Simulation summary

1. AuCuSn2 in Imm2, orthorhombic: PET-OMat-S (machine-learned potential) Voigt–Reuss–Hill shear modulus 27.41 GPa, VRH Young's modulus 73.34 GPa
2. wurtzite SiGe, neutral silicon on the germanium site (SiGe), 36-atom cell: HSE06@PBE theoretical largest gap near E_F 0.956 eV, theoretical E_gap (HOMO-LUMO) 0.956 eV; vs measured: Si0.5Ge0.5 (alloy, amorphous): optical gap 1.43 eV (film, hydrogenated a-Si,Ge:H, about 50 at.% Ge, magnetron sputtered, Tauc plot)